Relaxed structures from a DFT study of the reaction Si3H8* → SiH3SiH2* + SiH3* on Si-terminated PtSi(011) (axes b < a < c) precovered with 5.1 F per nm²

They can include metastable forms and reference structures, such as a clean host or a free molecule. Learned potentials proposed many of the starting structures, and made any amorphous part.

A slab (F8Pt48Si48), relaxed in rev-vdW-DF2 with the first 48 atoms held:
104
Lattice="13.2958 0 0 -5.9615 11.8844 0 0 0 27.5" pbc="T T F"
Si 6.135 1.099 6
Si 12.101 1.52 6
Si 1.321 4.07 6
Si 7.286 4.491 6
Si -3.494 7.041 6
Si 2.472 7.462 6
Si 4.988 10.012 6
Si -2.342 10.433 6
Pt 3.877 0.831 6.859
Pt 8.06 2.352 6.859
Pt -0.938 3.802 6.859
Pt 3.245 5.323 6.859
Pt 7.544 6.773 6.859
Pt -1.569 8.294 6.859
Pt 2.729 9.744 6.859
Pt 6.912 11.265 6.859
Pt 10.164 0.376 7.21
Pt 1.167 1.826 7.21
Pt 5.35 3.347 7.21
Pt 9.648 4.797 7.21
Pt 0.535 6.318 7.21
Pt 4.834 7.768 7.21
Pt -4.279 9.289 7.21
Pt 0.019 10.739 7.21
Si 7.906 0.108 8.069
Si 10.422 2.658 8.069
Si 3.091 3.079 8.069
Si 5.607 5.629 8.069
Si -1.723 6.051 8.069
Si 0.793 8.601 8.069
Si 6.758 9.022 8.069
Si -4.021 11.572 8.069
Si 4.608 0.151 9.099
Si 7.124 2.701 9.099
Si -0.206 3.122 9.099
Si 2.31 5.672 9.099
Si 8.275 6.093 9.099
Si -2.505 8.643 9.099
Si 3.461 9.065 9.099
Si 5.977 11.615 9.099
Pt 0.567 0.984 9.958
Pt 4.866 2.433 9.958
Pt 9.049 3.955 9.958
Pt 0.051 5.405 9.958
Pt 4.234 6.926 9.958
Pt 8.533 8.376 9.958
Pt -0.58 9.897 9.958
Pt 3.719 11.347 9.958
Pt 6.36 4.934 10.237
Pt -3.268 10.877 10.239
Pt 6.944 0.469 10.28
Pt 11.176 1.95 10.26
Pt 2.139 3.46 10.332
Pt -2.678 6.411 10.271
Pt 1.536 7.897 10.254
Pt 5.806 9.408 10.334
Si 2.839 1.292 11.073
Si 8.937 1.649 11.075
Si -1.946 4.265 11.103
Si 4.135 4.638 11.129
Si 6.506 7.237 11.069
Si -0.687 7.576 11.128
Si 1.696 10.202 11.086
Si 7.801 10.584 11.143
Si -0.448 1.208 12.23
Si 3.241 7.141 12.223
Si 5.58 1.562 12.289
Si 8.038 4.165 12.272
Si 0.746 4.581 12.294
Si 9.246 7.521 12.296
Si -1.569 10.082 12.28
Si 4.418 10.516 12.298
Pt 5.681 3.852 12.889
Pt -3.939 9.808 12.889
Pt 10.523 0.94 13.048
Pt 10.048 5.327 13.048
Pt 0.937 6.883 13.025
Pt 3.629 0.424 13.075
Pt 1.529 2.344 13.129
Pt 7.276 6.378 13.078
Pt 5.192 8.298 13.145
Pt 0.423 11.267 13.115
Pt 7.869 1.871 13.183
Pt -1.198 3.382 13.19
Pt -1.772 7.782 13.227
Pt 2.451 9.323 13.156
Pt 3.057 4.901 13.253
Pt 6.721 10.861 13.273
Si 3.81 2.713 14.054
Si 9.819 3.099 14.094
Si 7.479 8.668 14.057
Si 0.162 9.022 14.131
Si 2.68 11.614 14.104
Si -0.967 5.646 14.185
Si 0.801 0.521 14.538
Si 4.484 6.44 14.525
F 5.606 5.762 15.47
F -4.022 11.717 15.457
F 4.143 2.469 15.606
F 3.475 7.044 15.627
F 7.833 8.42 15.604
F -0.182 1.13 15.658
F 9.595 3.237 15.675
F 2.927 11.419 15.676
